- gamma-GaSe, two-dimensional structure, number of layers: 2: vdW-DF-cx CBM effective mass 0.14 m_e
- In₂Ga₃AlSb₂As₄ [Cm]: DFT (r2SCAN) (remark: doubtful: the gap is so narrow that the bands may be inverted) CBM effective mass 0.04 m_e
- Ga2SeS, sheet: DFT (r2SCAN) CBM effective mass 0.35 m_e
- SiGe3N4O2 [P1]: RPBE CBM effective mass 0.42 m_e